Calculated properties

At the rev-vdW-DF2 level, Co1 O2 Sr1 (P3$_{1}$21, No. 152) shows a computed electronic band gap of 0.00 eV.
At the GGA-PBEsol level, ordered Ga$_{0.75}$Al$_{0.25}$P$_{0.75}$As$_{0.25}$ (Amm2, No. 38) shows a computed electronic band gap of 1.24 eV.
According to B1WC, Ag1 Au1 Cs2 K1 P2 Rb1 (P1, No. 1) has a computed electronic band gap of 1.74 eV.
At the r²SCAN0+SOC level, Ba1 Bi1 Nb1 O6 (P312, No. 149) shows a computed electronic band gap of 4.05 eV.
According to TASK, Zn8SeTe7 (P3m1) (-3% biaxial strain in the (10-10) plane) has a computed electronic band gap of 1.80 eV.
At the optB86b-vdW level, ordered LiSn$_{0.5}$Ge$_{0.5}$Se$_{1.5}$S$_{0.5}$ (Cm, No. 8) (-1.6% biaxial strain in the (100) plane) shows a computed electronic band gap of 1.52 eV.
According to HSE, B2 Ba1 Mg1 O5 (C2, No. 5) (-1% biaxial strain in the (100) plane) has a computed electronic band gap of 6.13 eV.
As measured, unstrained S1 Zn1 (sphalerite, F-43m) has a band gap of 3.7 eV (0 K). At the GW (G0W0@r²SCAN) level, S1 Zn1 (P3m1, No. 156) (+1.8% shear strain between [0001] and [1-100]) shows a computed electronic band gap of 3.63 eV.
According to HSE, Ge1 Hf1 Se8 Si2 (Cmm2, No. 35) has a computed electronic band gap of 0.00 eV.
In experiments on unstrained Pd (Fm-3m), the band gap is 0 eV (a metal, no gap). At the HSE level, Pd (+1.5% biaxial strain in the (111) plane, other dimensions held) shows a computed electronic band gap of 0.00 eV.
According to HSE, Ag1 O6 Sb3 (P2/m, No. 10) (on the lattice of AgBi3O6) (remark: doubtful) has a computed electronic band gap of 0.29 eV.
According to HSE, Cd6 Se3 Te4 Zn1 (R3m, No. 160) has a computed electronic band gap of 1.05 eV.
According to GW (G0W0@r²SCAN), Cs1 Ir1 S2 (R3m, No. 160) has a computed electronic band gap of 2.16 eV.
According to r²SCAN, BaAs3 (C2/m) (+0.8% biaxial strain in the (001) plane) has a computed electronic band gap of 0.00 eV.
In the lab, unstrained Sc2Se3 (Fddd) shows a band gap of 2.13 eV. According to r²SCAN, Sc2Se3 (Pnma) (+3% biaxial strain in the (001) plane) has a computed electronic band gap of 0.52 eV.
When unstrained BaTiO3 (P4mm) is measured, the band gap is 3.3 eV. According to rSCAN, tetragonal BaTiO$_{3}$ (P4mm, No. 99) (-2.4% biaxial strain in the (110) plane, other dimensions held) has a computed electronic band gap of 2.38 eV.
At the HSE level, Au1 Cu3 Sc4 (P4/mmm, No. 123) (on the lattice of Sc4AuZn3) shows a computed electronic band gap of 0.00 eV.
At the rev-vdW-DF2 level, Ba1 Co1 La2 (R3m, No. 160) shows a computed electronic band gap of 0.00 eV.
At the GGA-PBEsol level, Al1 Ce2 O6 Ti1 (R$\bar{3}$, No. 148) shows a computed electronic band gap of 0.00 eV.
At the r²SCAN level, RaS2 (C2/c) shows a computed electronic band gap of 2.07 eV.
At the r²SCAN50 level, ordered AuAlS$_{0.5}$Se$_{1.5}$ (C2, No. 5) shows a computed electronic band gap of 5.04 eV.
At the HSEsol level, Hf2 N6 Nb1 Zr3 (P3m1, No. 156) shows a computed electronic band gap of 0.00 eV.
According to r²SCAN-L, Al1 Bi2 Tl1 (I$\bar{4}$2d, No. 122) has a computed electronic band gap of 0.00 eV.
According to HSEsol+SOC, ordered GeS$_{0.2}$Se$_{0.6}$Te$_{0.2}$ (R3m, No. 160) (at 1.5 GPa) has a computed electronic band gap of 0.48 eV.